WTiSe2Te2 (No. 156) / GGA-PBEsol / N(E) within ~0.2 eV of EF: 0.358 states/eV per atom
VYSe4 (No. 88) / AM05 / cell volume per atom: 24.5 Å3/atom
PtZrHfSe6 (No. 156) / LDA / N(E) within ~0.2 eV of EF: 0.163 states/eV per atom
Sn2Mn2Ca (No. 139) / PET-OMat-S (machine-learned potential) / VRH shear modulus G: 19.41 GPa / aggregate Young's modulus Y (VRH): 49.85 GPa / Poisson's ratio (Voigt–Reuss–Hill average): 0.284 / polycrystalline longitudinal sound velocity: 3.417 km s⁻¹ / transverse acoustic velocity vT in polycrystalline form: 1.876 km s⁻¹ / elastic-constant Debye temperature TD: 217.9 K
Ag4NaBr5 (No. 139), -0.8% biaxial strain parallel to (001) / GGA-PBEsol / cell volume per atom: 23.1 Å3/atom
Th4N4BrCl3 (I4mm) / GGA-PBEsol / cell volume per atom: 19.2 Å3/atom
SnOs2Ti (No. 225) / GGA-PBEsol / N(E) within ~0.2 eV of EF: 0.059 states/eV per atom / VRH shear modulus G: 124.8 GPa / aggregate Young's modulus Y (VRH): 322.0 GPa / C11: 408.6 GPa / C12: 178.9 GPa / C44: 131.9 GPa
RhLa2CaSr (No. 123) / optB86b-vdW / N(E) within ~0.2 eV of EF: 0.984 states/eV per atom
W3Ta (No. 71) / EAM (force field) / lowest zone-center optical phonon frequency (negative if imaginary): 117.4 cm⁻¹
Ga2MgGe2 (No. 139) / AM05 / N(E) within ~0.2 eV of EF: 0.361 states/eV per atom
MgV2Cl6 (C2/m) / rVV10 (remark: not the ground state) / ΔEf: -1.60 eV per atom
rock-salt AgCl (Fm-3m) / DD-r²SCANH / calculated electronic band gap: 3.20 eV; vs experimental value: band gap = 3.2 eV (indirect)
alpha-KrF2 (I4/mmm), at 8 GPa / rVV10 / cell volume per atom: 14.5 Å3/atom
Li3PSe4 (Pmn21) / r²SCAN / static relative permittivity: 6.9
CuAu2Ag6Sn3 (C2/m) / AM05 (remark: doubtful: it includes the strain energy of another functional's geometry) / ΔEf: -0.04 eV per atom
Mg3SSe2 (No. 71) / PBEsol+D3 / cell volume per atom: 19.3 Å3/atom